Calculated properties

W₂Mo₃Si₃ (space group Ibam, No. 72) by DFT-r2SCAN => shear modulus 135 GPa, Young's modulus 346 GPa
Mg₅NiO₆ (space group C2/m, No. 12) by DFT-r2SCAN => shear modulus 130 GPa, Young's modulus 313 GPa
strontium magnesium tantalate (space group P3̄m1, No. 164) by DFT-r2SCAN => shear modulus 95 GPa, Young's modulus 236 GPa
Cd₅SeS₄ (space group R3m, No. 160) by DFT-r2SCAN => shear modulus 17 GPa, Young's modulus 46 GPa